Simulation summary

Crystal  Symmetry  Case  Theory  Remark  Result
gaseous IrH(PF3)3  -  -  ωB97X-D3(BJ)  -  dipole moment 0.33 D
gaseous VOF⁻  -  quartet, anion of: fluorooxovanadium  PBE0-D3(BJ)//ωB97X-D3(BJ)  the doublet is spin-contaminated, so the true gap may differ much  electronic energy of the doublet relative to the quartet 0.52 eV
surface-bound SiH3CH3 on (210)-oriented TiSi (silicon termination, axial lengths b < c < a)  -  -  detailed balance with unit sticking on rev-vdW-DF2  this method missed its lab check on binding energies  log10 of the desorption rate constant in s⁻¹ (200 °C) 4.7; log10 of the desorption rate constant in s⁻¹ (300 °C) 6.8; log10 of the desorption rate constant in s⁻¹ (400 °C) 8.2
isolated neutral Si–Rh atom pair  -  lowest-lying electronic state obtained  scalar-relativistic r²SCAN  -  highest occupied orbital energy (0.2 Å apart) -5.60 eV; highest occupied orbital energy (0.25 Å apart) -5.76 eV; highest occupied orbital energy (0.3 Å apart) -5.82 eV; highest occupied orbital energy (0.35 Å apart) -5.27 eV; highest occupied orbital energy (0.4 Å apart) -5.22 eV; highest occupied orbital energy (0.45 Å apart) -5.25 eV
individual Sn atom on a free-standing 1H-MoTe2 monolayer in which O occupies one Te site of the upper Te plane  -  -  rev-vdW-DF2 on r²SCAN+rVV10 geometries  not checked against measurements; from below, a trap on the path costs more to leave; assumes that the spin changes freely  barrier to pass through the sheet from where it lands (from above) 2.32 eV; barrier to pass through the sheet from where it lands (from below) 1.94 eV
N on O's site in amorphous In-Zn oxide (In:Zn = 1:2)  -  at an O site originally bonded to Zn at 1.92 Å, Zn at 1.99 Å, Zn at 2.08 Å, In at 2.10 Å, Fermi level at the conduction band minimum, against ½N2 and ½O2  HSE06 (relaxed in HSE06)  a learned potential made the glass; not checked against measurements, and a related check on crystals missed; one site in one model  formation energy (charge +1) 4.65 eV; formation energy (charge 0) 4.78 eV; formation energy (charge -1) 3.84 eV
iodine-assisted abstraction H2O* + I* → HI* + OH* on Ni-terminated δ-Ni2Si(100) (axes b < a < c)  -  -  r²SCAN+rVV10//rev-vdW-DF2  not checked against measurements  reaction energy (each species adsorbed separately) 1.29 eV
Mg/Ta co-substituted AlN in the layered hexagonal phase, kept flat, with cation-site fractions of 33.3% and 16.7%, respectively  -  fully relaxed, single Al24Mg16Ta8N48 SQS  r²SCAN+rVV10  -  mean Bader charge of Al 2.51 e; mean Bader charge of Ta 2.55 e; mean Bader charge of Mg 1.71 e; mean Bader charge of N -2.25 e
HfZrO4  Pc  interstitial S, an ordered alloy, in the lowest form on its migration path  r²SCAN  a rival form or path lies close; not checked against measurements  lowest principal value of the elastic dipole (positive if it expands the crystal) (charge +2, Fermi level at the valence band top) 6.4 eV; middle principal value of the elastic dipole (positive if it expands the crystal) (charge +2, Fermi level at the valence band top) 18.0 eV; highest principal value of the elastic dipole (positive if it expands the crystal) (charge +2, Fermi level at the valence band top) 34.0 eV
product complex of the gas-phase ligand exchange MoO2(acac)2 + Si2H6 → MoH(O)2(acac) + CH3C(O)CHC(CH3)OSiH2SiH3  -  singlet; acac: acetylacetonate  PBE0-D3(BJ)//ωB97X-D3(BJ)  not checked against measurements  enthalpy at 298 K relative to the separated reactants 29.5 kJ/mol
non-crystalline SiO2 with 1 mol of OH per 6 mol of Si (simulation cell Si36O75H6)  -  reaction Si-OH + HF → Si-F + H2O of one molecule with one Si-OH bond, local environment of one typical 1.61 Å bond: 4 O around the attacked Si, 1 H and 1 Si on the leaving O, whose remaining bond makes 119° with that bond  PBE0-D3(BJ) on r²SCAN+rVV10 geometries  the glass is a bond-switching model  calculated gap of the cell at Γ (before the molecule comes) 8.08 eV; calculated gap of the cell at Γ (with the molecule beside it, before it reacts) 8.09 eV; calculated gap of the cell at Γ (in the product) 8.06 eV
gas-phase dissociative ionization e⁻ + Mo(NtBu)2F2 → Mo(NtBu)2F + F⁺ + 2 e⁻  -  -  ωB97M-V//ωB97X-D3(BJ)  not checked against measurements  thermochemical threshold energy at 0 K 22.80 eV
gaseous In(iPr)3  -  -  PBE0-D3(BJ)  -  dipole moment 0.42 D; HOMO energy -6.06 eV; calculated HOMO-LUMO gap 4.99 eV; zero-point energy 727.5 kJ/mol; standard entropy at 298 K 549 J/(mol K); harmonic wavenumber of the strongest infrared band 3000 cm-1
N-doped Pca2₁ HfO2 with N substituting on 9.38% of the anion sublattice and compensating O vacancies on 4.69% of O sites  -  cell and ions relaxed to zero stress, Hf32O55N6 cell, single-domain state, 1 along the long axis, 3 along P measured from the fluorite phase  DFT-LDA  not checked against measurements  elastic constant C44 76 GPa; elastic constant C55 76 GPa; elastic constant C66 106 GPa
carbon-depositing step CHC* → CH* + C* on the (111) face of copper  -  -  r²SCAN+rVV10//rev-vdW-DF2  the same calculation in rev-vdW-DF2 missed its lab check; the saddle has no imaginary mode on a rigid slab  activation barrier from the adsorbed reactant 2.86 eV
rutile-type TiO2–ZrO2 superlattice with (110) interfaces  -  3 and 1 cation planes in turn, stress-free, space group Pm, the ideal rutile cell's axes a ≤ b, single domain at 0 K and fixed strain  r²SCAN+rVV10 with PBEsol's Born charges and ε∞  this method missed its lab check; the rutile cell can't hold a distortion that may lower it; functionals give different space groups; the cell is polar, so this may be a frozen ferroelectric's response; undoped rutile TiO2 comes out much too soft  permittivity between fields of ±1 MV/cm (normal to the layers) 100; polarization induced by 1 MV/cm (normal to the layers) 8.78 μC/cm²; energy density stored at 1 MV/cm (normal to the layers) 4.21 J/cm³